Calculated properties

Crystal & Case & Functional & Remark & Quadrupole coupling C_Q of ⁷¹Ga [MHz] & Field-gradient asymmetry η \\
\hline
InGaZnO$_{4}$ in a low-density amorphous state at 5.24 g/cm³ & Ga atom (bonded to 4 O; 3.86 Å from the defect) at an O vacancy (charge 0; the missing O was bonded to 2 Ga and 1 Zn; nearest metals Ga at 1.5 Å, Ga at 1.6 Å, Zn at 1.9 Å, Zn at 3.1 Å and Ga at 3.7 Å) & r2SCAN & such values missed their lab check; a learned potential made the glass & 21.9 & 0.42 \\